DFT results

Formula & Functional & Arithmetic mean of the Voigt and Reuss shear moduli [GPa] & Young's modulus (Voigt–Reuss–Hill average) [GPa] & Single-crystal elastic constant C11 [GPa] & Single-crystal elastic constant C12 [GPa] & Single-crystal elastic constant C13 [GPa] & Single-crystal elastic constant C33 [GPa] \\
\hline
chalcopyrite ZnGeSb$_2$ & PET-OMAD-S (machine-learned potential) & 24.81 & 63.76 & 70.71 & 38.74 & 38.55 & 71.48 \\